DFT results

| formula | space group | system | functional | result |
|---|---|---|---|---|
| monoclinic C₃NbTaTi | #10 | neutral Nb-on-Ta antisite defect, relative to the pure elements, supercell of 24 atoms | PBE | formation energy 0.15 eV |
| ScZnAlO4 | R3m | - | SevenNet-0 (machine-learned potential) | bulk modulus 166 GPa |
| TiMoCS | P-6m2 | (11-20) surface, 8.0 Å film | PBE | mean distance to the nearest neighbour 2.154 Å; distance between the film's outermost nuclei 9.172 Å; shortest distance between two atoms 1.974 Å |
| trigonal ordered InP₀.₅As₀.₅(11-20) slab | #156 | t_film = 4.2 Å | PBEsol | electron affinity 3.62 eV |